Computed values

With r²SCAN, we obtain for Zr2Ni2SnSb (I-42d, tetragonal) a worst-axis ρ0λ of 20.8 ×10⁻¹⁶ Ω m². With r2SCAN+rVV10, we obtain for Ba2BiAlSe5 (Cmc21, orthorhombic) an EFG tensor eigenvalue Vzz for Bi of -20.6 ×10²¹ V/m², a ηQ(Bi) of 0.09, an absolute value of eQV_zz/h at the bismuth nucleus of 210 MHz, a highest-frequency Bi NQR line of 35.0 MHz, an EFG tensor eigenvalue Vzz for Al of -1.39 ×10²¹ V/m² and a ηQ(Al) of 0.41. With r2SCAN+U shifted to the HSE06 gap, we obtain for Cr4OF11 (P1) a long-wavelength refractive index of 1.75, a high-frequency dielectric constant ε∞ of 3.07, an index of refraction n for 589 nm light of 1.83, a Δn (long-wavelength limit) of 0.305, an optical anisotropy Δn (589 nm) of 0.428 and an absorption threshold for vertical transitions at α = 1 μm⁻¹ of 3.08 eV. Calculations on Rb4PdSbCl12 (P4/mmm) with r2SCAN+rVV10 yield an average partial charge on rubidium by Bader partitioning of 0.88 e, an average partial charge on palladium by Bader partitioning of 1.02 e, an average partial charge on antimony by Bader partitioning of 1.99 e and an average partial charge on chlorine by Bader partitioning of -0.54 e.